Computed values

compound, symmetry, method, E_form [eV per atom]
orthorhombic ScAl2N3, Amm2, PET-OMAD-S (machine-learned potential), -1.49
tetragonal BaZnGa2Al, I-4m2, SOGGA, -0.38